Sr2Ga3Al5 [P2], under uniaxial strain of -3.6% in the [001] direction | DFT-PBEsol | mean atomic volume 21.0 Å^3/atom
Pd3Cu3Sn2 [R-3m], at a pressure of 4 GPa | DFT-r2SCAN | D(E) averaged from about 0.2 eV below to about 0.2 eV above E_F 0.279 states/eV per atom